Calculated properties

When the band of the O-H stretch of hydrogen-bonded OH bonded to Si (the higher in wavenumber of 2 such; one mode per cell) at the reacting site after the step O-H* + Hf(MeCp)2Me(OMe) → O-Hf(MeCp)2(OMe)* + CH4 on low-cristobalite SiO$_2$(101) (single-silanol coverage: 4.9 nm⁻²) (1.6 nm² cell) is calculated with PBEsol (remark: the product may have lower forms), the mean length of the bonds involved in the stretch is 0.996 Å.

When the band of the antisymmetric Si-N stretch of NH bonded to two Si (mixed with the bend of SiH bonded to three N; bend of NH bonded to two Si; 9 modes per cell) on β-Si3N4(0001) with 6.0 Si-H and 6.0 NH per nm² (1.5 nm² cell) is calculated with rev-vdW-DF2, the mean length of the bonds involved in the stretch is 1.725 Å.

When the band of the Si-H stretch of SiH bonded to three C (12 modes per cell) on 4H-SiC(0001) with each surface Si atom singly terminated by hydrogen (1.0 nm² cell) is calculated with rev-vdW-DF2, the mean length of the bonds involved in the stretch is 1.502 Å.

When the band of the symmetric N-H stretch of weakly hydrogen-bonded NH2 bonded to Al (2 modes per cell) at the reacting site before the step N-H* + SiMe3(NMe2) → N-SiMe3* + HNMe2 on saturated AlN(10$\bar{1}$0) with one Al–NH$_2$ bond per topmost Al and one N–H bond per topmost N (0.9 nm² cell) is calculated with r2SCAN+rVV10, the mean length of the bonds involved in the stretch is 1.015 Å, the Cartesian spring constant between the bonded atoms along the internuclear axis is 40.4 eV/Å² and the H···N hydrogen bond distance is 2.23 Å.

When the band of the Si-H stretch of SiH bonded to Cl and two Si (one mode per cell) at the reacting site before the step Cl* + H* → HCl(g) (with both atoms from the first of two neighbouring top atoms that aren't dimerised (SiH-Cl and SiH-H); each site atom also has an outer H) on otherwise H-passivated Si(001)-(2×1) surface (2.4 nm² cell) is calculated with rev-vdW-DF2, the mean length of the bonds involved in the stretch is 1.503 Å.

We ran r2SCAN+rVV10 on the band of the O-H stretch of hydrogen-bonded OH bonded to two Hf (one mode per cell) at the reacting site before the step OH* + aniline → NHPh* + H2O on hydroxylated m-HfO$_2$($\bar{1}$11) (2.3 terminal OH and 2.3 μ-OH per nm²) (1.3 nm² cell) and found that its mean length of the bonds involved in the stretch is 0.997 Å, its Cartesian spring constant between the bonded atoms along the internuclear axis is 34.0 eV/Å² and its H···O hydrogen bond distance is 1.73 Å.

We ran r2SCAN+rVV10 on the band of the B-F stretch of F bonded to B (one mode per cell) at the reacting site before the step F* + BF2* → BF3 (earlier: BF3 dissociates at its bond to F) on uncovered (0001) face of ruthenium (1.0 nm² cell) and found that its mean length of the bonds involved in the stretch is 1.319 Å and its Cartesian spring constant between the bonded atoms along the internuclear axis is 34.2 eV/Å².

When the band of the Al-O stretch of OH bonded to Al (mixed with the motion of the slab's own bonds; 5 modes per cell) on hydroxylated α-Al$_2$O$_3$(1$\bar{1}$02) slab bearing 4.1 terminal and 4.1 bridged OH per square nanometer of surface (1.2 nm² cell) is calculated with rev-vdW-DF2, the mean length of the bonds involved in the stretch is 1.806 Å.

When the band of the symmetric Mo-O stretch of O bonded to three Mo (mixed with the motion of the slab's own bonds; 8 modes per cell) on Mo(110), with half a layer of O in threefold hollows (2×1) (1.1 nm² cell) is calculated with r2SCAN+rVV10, the mean length of the bonds involved in the stretch is 2.049 Å and the Cartesian spring constant between the bonded atoms along the internuclear axis is 8.7 eV/Å².